Calculated properties

At the r2SCAN level, diffusion of the N_O-Va_O complex in theta-Al2O3 (path: the lowest for long-range travel along one line, charge -1) (remark: a rival form or path lies close; not checked against measurements) shows a lowest principal component of the activation elastic dipole tensor, transition state minus the orientation average of the ground state (positive if the crystal expands) of -2.9 eV, an intermediate principal value of the saddle-point elastic dipole tensor relative to the orientation-averaged ground state (positive = expansive) of 0.8 eV and a ΔP_max, largest principal elastic dipole of the transition state after subtracting the orientation-averaged ground-state dipole (positive for dilatation of the crystal) of 12.5 eV.